Simulation summary

compound	symmetry	system	measured	functional	bulk modulus [GPa]
rock-salt BiY	-	-	-	DFT-PBEsol	60
face-centered cubic Pt	-	-	bulk modulus = 276 GPa (fcc)	DFT (r2SCAN)	273
Hg2Zn5S6Te	R3m	-	-	SevenNet-l3i5 (machine-learned potential)	58
TaNbCSi	R3m	-	-	MACE-MPA-0 (machine-learned potential)	176
B1 VC	-	-	-	DFT (LDA)	348
Co$_{2}$Cu$_{2}$AsSb	P4mm	-	-	PET-OMat-S (machine-learned potential)	116
NiAl	R-3m	-	NiAl (Pm-3m): bulk modulus = 166 GPa	DFT-PBEsol	156
Fe2CoMn	P2/m	-	-	PET-OMat-S (machine-learned potential)	150
NbTa$_{3}$S$_{7}$Se	P3m1	-	-	PBE+D3(BJ)	55
Zr4InAlC2	P-6m2	-	-	SevenNet-0 (machine-learned potential)	119
β-HgS	F$\bar{4}$3m	constrained to the CdS lattice	unstrained HgS (phase not stated): bulk modulus = 68.6 GPa	DFT-PBEsol	73
PbAu$_{2}$	Fd$\bar{3}$m	-	-	DFT-PBE	87